Simulation summary

We ran r2SCAN on a Zn atom (bonded to 4 O; 3.00 Å from the defect) at interstitial H (charge -1; as a hydroxyl; nearest metals In at 2.4 Å, In at 2.5 Å, Zn at 2.6 Å, In at 2.7 Å and In at 2.8 Å) in amorphous indium-zinc oxide (2:1 In:Zn) (remark: not checked against measurements; a learned potential made the glass; it may ionize in a larger cell; metals trap two of the electrons, and in HSE06 such forms are almost never as stable as charge +1; includes a lasting rearrangement of the glass; without the cell's charged background, about 0.2 eV higher per unit of positive charge; with the core hole its sign may differ) and found that its initial-state Zn 1s core-level binding energy shift relative to the Zn average in the defect-free film is -0.04 eV and its initial-state zinc 1s core-electron binding energy minus that of the same atom without the defect is 0.01 eV.
When the band of the bend of OH bonded to Ga (one mode per cell) at the reacting site before the step O-SiH2(NHtBu)* + H2O → O-SiH2(OH)* + tBuNH2 (earlier: SiH2(NHtBu)2 binds at O-H and loses NHtBu as tBuNH2) on amorphous InGaZnO<sub>4</sub> surface with 6.9 OH groups per nm² (1.2 nm² surface cell) is calculated with r2SCAN+rVV10 (remark: such values missed their lab check in r2SCAN+rVV10; one small patch, and a learned potential made the glass), the harmonic vibrational frequency is 844 1/cm.
When the vapor-phase oxidative addition (OA) step Ir(CH<sub>2</sub>CHCH<sub>2</sub>)(CO)<sub>2</sub> + H<sub>2</sub>O → IrH(CH<sub>2</sub>CHCH<sub>2</sub>)(OH)(CO)<sub>2</sub> is calculated with PW6B95-D3(BJ)//ωB97X-D3(BJ) (remark: the same calculation in ωB97M-V missed its lab check on activation energies), the activation enthalpy at 298 K relative to the separated reactants on the singlet surface is 150.4 kJ/mol.
We ran HISS on Sn on Ga's site with added H near the interface of amorphous Al2O3 on β-Ga2O3(-201) (0.5 Å into the β-Ga2O3 from interface 1) (remark: one site in one model; includes a wider rearrangement of the stack; not checked against measurements) and found that its energy required to remove the H atom to a free neutral atom at fixed defect charge 0 is 3.48 eV and its binding energy (positive if bound) relative to a free H atom (Fermi level at the CBM of β-Ga2O3) is 3.21 eV.
We ran r2SCAN on a Zn atom (bonded to 5 O at 1.96 to 2.49 Å) in amorphous mixed oxide of indium, gallium and zinc in the atomic proportions 1:4:1 (defect-free, melt-quenched sample 3) (remark: such values missed their lab check; a learned potential made the glass) and found that its electric quadrupole interaction constant C_Q(⁶⁷Zn) is 17.9 MHz and its asymmetry parameter η of the electric field gradient tensor is 0.56.
We ran r2SCAN on one impact of a neutral 15 eV Ar atom on chlorine-terminated Si<sub>0.5</sub>Ge<sub>0.5</sub> (100) in the 2×1 reconstruction with singly capped dimer atoms (perpendicular incidence, target point 0.1 Å from the highest Si, line 0.64 Å from Cl lying 1.9 Å above the top and 0.10 Å from Si lying at the top, substrate at 0 K, snapshot at the projectile's force maximum) (remark: not checked against measurements; one trajectory, not a mean) and found that its system potential energy measured from that of the unperturbed target and the free projectile is 7.25 eV.
We ran optB88-vdW//rev-vdW-DF2 on an adlayer of CN on Al/Cu-terminated η2-CuAl(001) (axes b < c < a) (supercell area of 1.23 nm²) (remark: not checked against measurements; the surface itself rearranges; at best metastable in rev-vdW-DF2; may be far too high, as forms that rebuild the surface were set aside) and found that its average formation energy per adsorbate at a coverage of 8.1 nm⁻², relative to gas-phase CH<sub>4</sub>, NH<sub>3</sub> and H<sub>2</sub> is 2.27 eV and its average formation energy per adsorbate at a coverage of 10.6 nm⁻², relative to gas-phase CH<sub>4</sub>, NH<sub>3</sub> and H<sub>2</sub> is 2.63 eV.
When Ga on Zr's site in monoclinic ZrO2 (P21/c) (net spin 2 μB at charge +1 and 1 μB at charge 0, in a metastable form at charge 0) is calculated with DD-r2SCAN (remark: the same atoms are lower as another defect; the host itself traps this carrier about as well), the trap level E<sub>t</sub> − E<sub>v</sub> (+1/0) is 1.07 eV and the donor ionization energy (+1/0) is 4.94 eV.
We ran r2SCAN+rVV10//rev-vdW-DF2 on the Si<sub>2</sub>H<sub>6</sub> + I → SiH<sub>3</sub>SiH<sub>2</sub> + HI reaction with all species adsorbed on Si/Ti-terminated Ti<sub>5</sub>Si<sub>3</sub>(0001) (remark: not checked against measurements; run without spin, with rev-vdW-DF2's change with spin added; the program warned about an electronic state) and found that its ΔE<sub>rxn</sub> (species adsorbed separately) is 2.17 eV.
When the etch step (*NH)2(*O)Si(OH) + HF(g) → (*NH)2SiF(OH) + *OH (HF breaking the Si-O back bond) on amorphous Si<sub>2</sub>N<sub>2</sub>O surface bearing 1.7 NH<sub>2</sub> groups, 3.4 OH groups and 3.4 NH groups per square nanometer (Si site, starting coordination 2 O (1.62, 1.66 Å) + 2 N (1.70, 1.73 Å), rupture of the 1.66 Å bond, lateral cell area 1.18 nm²) is calculated with r2SCAN+rVV10 (remark: one patch of a glass that a learned potential made; one site of one small amorphous model; the surface is metastable, as it has a lower form), the Hirshfeld charge on the reacting Si atom at the transition state is 0.52 e, the Hirshfeld charge on the reacting F atom at the transition state is -0.26 e and the Hirshfeld charge on the reacting H atom at the transition state is 0.14 e.
We ran HSE06 on r2SCAN geometries on an O atom (bonded to 3 In at 2.08 to 2.24 Å) in amorphous mixed oxide of indium, gallium and zinc in the atomic proportions 10:1:1 (defect-free, melt-quenched sample 5) (remark: such values missed their lab check; a learned potential made the glass) and found that its oxygen-17 quadrupolar coupling C_Q is 6.32 MHz.
When a Cr<sub>Hf</sub> center in HZO (Pc, no. 7) (polar orthorhombic phase, Hf and Zr in alternate (001) planes, charge -2, spin 2, about C1 symmetry, nucleus: Zr with 7 O at 2.05 to 2.24 Å, 3.39 Å from the atom with the most spin) is calculated with PBEsol on HSE06 geometries (remark: hardly checked against measurements for such a metal; the isotropic part is numerically unsure by about 3 MHz; the isotropic part lacks core polarization), the a<sub>iso</sub>(⁹¹Zr) is -1.18 MHz.
When a Si-centred dangling bond with O₂Si back-bonds near the interface of SiO<sub>2</sub> on Si(001), model #2 (0.9 Å into the amorphous SiO2 from interface 1, total charge 0, reaction: Si-F + H2O → Si-OH + HF) is calculated with RPBE (remark: one path at one site in one model; the products have a lower arrangement; not checked against measurements), the relative energy of the final state (zero = neutral passivated site alone + H<sub>2</sub>O gas) is 0.72 eV.
When an ordered monolayer of the thiol C6H5F9S (R-SH → RS* + ½ H2, R = 1H,1H,2H,2H-perfluorohexyl) on bare Ta(110) surface (1-molecule cell, 2.61 molecules/nm²) is calculated with BEEF-vdW on rev-vdW-DF2 geometries (remark: this kind of calculation missed its lab check; such changes were mostly too negative), the work function change upon coating is -0.88 eV.
When the Mn<sub>Ga</sub>-Li<sub>i</sub> complex in wurtzite gallium(III) nitride (charge +1, spin 2, about C1 symmetry, nucleus: Ga with 4 N at 1.89 to 2.01 Å and 1 Li at 2.33 Å, 3.4 Å from the atom with the most spin) is calculated with DD-PBE0 on HSE06 geometries (remark: the isotropic part lacks core polarization), the A<sub>iso</sub>(⁶⁹Ga) is 18.5 MHz and the anisotropic part (A∥ − a<sub>iso</sub>)/2 of the ⁶⁹Ga hyperfine interaction is 1.02 MHz.
We ran HSE06 ΔSCF on r2SCAN geometries on a Ga atom (with a share of the trapped electrons; neighbours O at 1.90, 1.96, 2.02 and 2.07 Å; nearest metal In at 2.71 Å; 4.5 Å from the defect) at interstitial H (charge -1; as a hydroxyl; nearest metals Ga at 2.3 Å, Ga at 2.4 Å, In at 2.6 Å, In at 2.8 Å and Ga at 3.0 Å) in amorphous In-Ga oxide (In:Ga = 2:1) (remark: not checked against measurements; a learned potential made the glass; it may ionize in a larger cell; metals trap two of the electrons, and in HSE06 such forms are almost never as stable as charge +1; includes a lasting rearrangement of the glass; without the cell's charged background, about 0.2 eV higher per unit of positive charge) and found that its Ga 2p XPS binding energy shift vs. the mean over Ga atoms in the defect-free film is -0.45 eV.
We ran r2SCAN on an O<sub>i</sub> center in cubic RuTi intermetallic (Pm-3m, no. 221) (p(H<sub>2</sub>O) = p(H<sub>2</sub>) = 1 bar, assuming no compound formation) (remark: not checked against measurements) and found that its base-10 logarithm of the solid solubility of oxygen at 100 °C in atoms per matrix atom is -11.8, its base-10 logarithm of the solid solubility of oxygen at 400 °C in atoms per matrix atom is -7.3 and its base-10 logarithm of the solid solubility of oxygen at 800 °C in atoms per matrix atom is -5.1.
We ran transition-state theory on HSE06-D3(BJ)//r2SCAN+rVV10 on the reaction SiH3(g) + H* → SiH4(g) (abstraction by a radical) at a surface C atom on H-terminated C(001)-2×1 diamond (1.01 nm² supercell) (remark: r2SCAN+rVV10 missed its lab check on barriers) and found that its log10 of the rate in s⁻¹ per unoccupied site for gas-phase reactant at 1 Torr crossing the barrier at 700 °C is 1.4, its log10 of the rate in s⁻¹ per unoccupied site for gas-phase reactant at 1 Torr crossing the barrier at 900 °C is 2.0 and its log10 of the rate in s⁻¹ per unoccupied site for gas-phase reactant at 1 Torr crossing the barrier at 1100 °C is 2.4.
When an O atom (bonded to 3 In and 1 Ga; 3.07 Å from the defect) at an O vacancy holding one H (charge +1; as H on metal; the missing O was bonded to 3 In; nearest metals In at 1.9 Å, In at 2.1 Å, In at 2.3 Å, In at 3.1 Å and Ga at 3.3 Å) in amorphous mixed oxide of indium, gallium and zinc in the atomic proportions 2:1:1 is calculated with r2SCAN (remark: such values missed their lab check; a learned potential made the glass), the oxygen-17 quadrupolar coupling C_Q is 1.61 MHz and the asymmetry parameter η of the electric field gradient tensor is 0.75.
We ran PBEsol on rutile-type TiO<sub>2</sub> with 1 In and 1 Ta substituted on the Ti sublattice per 16-formula-unit cell (lowest-energy configuration found, relaxed to zero stress, space group Cm) (remark: not checked against measurements; the rutile cell can't hold a distortion that may lower it) and found that its lowest Γ-point optical phonon frequency (48-atom cell, no LO-TO splitting) is 41 1/cm and its maximum optical phonon frequency at Γ (48-atom cell, LO–TO splitting neglected) is 822 1/cm.
We ran binary-encounter-Bethe (BEB) theory on Hartree-Fock orbitals with an ωB97M-V threshold on gaseous MnS (name: manganese monosulfide) (remark: not checked against measurements; its ionization threshold is unsure) and found that its total electron-impact ionization cross section Q<sub>ion</sub>(10 eV) is 0.864 Å².
When Ni_Ga at the Ga core of the 30° Shockley partial dislocation in cubic gallium(III) arsenide (F-43m, no. 216) (Burgers vector 1/6⟨112⟩, line along ⟨110⟩, glide plane (111), core structure: glide set, with its core atoms paired along the line, one defect per 16.0 Å of line) is calculated with HSE06 on r2SCAN geometries (remark: the same calculation in r2SCAN missed its lab check in Si), the binding energy to the dislocation (positive = attractive) at a Fermi level 0.42 eV above the VBM is 0.64 eV and the binding energy to the dislocation (positive = attractive) at a Fermi level 1.27 eV above the VBM is 0.02 eV.
When the band of the rock of CH3 bonded to C (mixed with the C-O stretch of O bonded to Al and C; the 2nd highest in wavenumber of 3 such; one mode per cell) at the reacting site after the step O-SiMe3* + AlMe2(OiPr) → O-AlMe(OiPr)* + SiMe4 (earlier: SiMe3(NMe2) binds at O-H and loses NMe2 as HNMe2) on (101)-oriented alpha-cristobalite SiO<sub>2</sub> with 4.9 Q3 Si-OH surface sites per nm² (1.6 nm² surface cell) is calculated with r2SCAN+rVV10 (remark: such values missed their lab check in r2SCAN+rVV10; the product may have lower forms), the harmonic vibrational frequency is 1141 1/cm.
When an isolated Rh atom dissolved in compacted a-SiO<sub>2</sub> (charge 0 e, most stable site in each amorphous cell, cell-averaged) is calculated with HSE06 on r2SCAN geometries (remark: not checked against measurements; the glass is a bond-switching model), the solution energy referenced to the isolated Rh atom is -0.99 eV.